* La4Al2O (space group I4/mmm): GGA-PBEsol formation energy per atom -0.93 eV per atom
* Hf<sub>3</sub>TiS<sub>3</sub>Se<sub>5</sub>, point defect Sb<sub>Se</sub> (site 1 of 5) in a sheet, substituted fraction x = 1/15: HSE06 hybrid DFT (remark: doubtful) work function φ 5.75 eV
* Cs<sub>3</sub>RbSn<sub>4</sub>Bi<sub>4</sub> (space group #8): r2SCAN meta-GGA formation energy per atom -0.36 eV per atom
* Ba<sub>3</sub>SiO<sub>5</sub> (space group #140), point defect Br<sub>O</sub> (next to 6 Ba), substituted fraction x = 1/20: rVV10 (remark: doubtful) net spin magnetisation per cell 0.039 μB, largest local magnetic moment (spin contribution) 0.001 μB
* Fe<sub>5</sub>As (space group #65): PET-OMat-S (machine-learned potential) formation energy per atom -0.01 eV per atom
* PbSnSe<sub>2</sub> (space group #160), 2D form, layer count 2: DFT-LDA (remark: doubtful) work function φ 5.43 eV
* HfTa<sub>4</sub>Nb<sub>2</sub>C<sub>7</sub> (space group #12), point defect Va<sub>C</sub><sup>0</sup> (next to 2 Nb and 4 Ta), supercell size: 28 atoms: HSE06 hybrid DFT density of electronic states g(E) within roughly 0.4 eV on either side of the Fermi level 0.276 states/eV per atom
* Ni<sub>2</sub>GaS<sub>3</sub>(010) (space group #9), 16.2-Å-thick slab: r2SCAN+rVV10 density of electronic states g(E) within roughly 0.2 eV on either side of the Fermi level 0.711 states/eV per atom